First-principles data

tetragonal Mo2 Ni1 Ru1 (space group P4/mmm) by OFR2 -> ΔEf -0.02 eV atom⁻¹